Computed values

When 1T-TaS₂ (uniaxial strain ε = -1.5% along [112̄0]) is calculated with GGA-PBEsol, the theoretical bandgap is 0.0 eV.
When Cr3GaC2 (space group P63/mmc) (+0.5% uniaxial strain along [11-20]) is calculated with PBEsol+DMFT, the theoretical bandgap is 0.0 eV.
We ran SevenNet-0 (machine-learned potential) on UCuBi2 (space group P4/nmm) (remark: not the ground state) and found that its arithmetic mean of the Voigt and Reuss shear moduli is 14.17 GPa, its Hill Young's modulus E_H is 39.70 GPa, its second-order elastic constant C11 is 88.04 GPa, its second-order elastic constant C12 is 80.79 GPa, its second-order elastic constant C13 is 50.76 GPa and its second-order elastic constant C33 is 76.53 GPa.
We ran LDA on Ti2Mo2Ru (space group I4/mmm) (+1.2% uniaxial strain along [100]) and found that its DOS within ~0.2 eV of E_F is 0.497 states/eV per atom.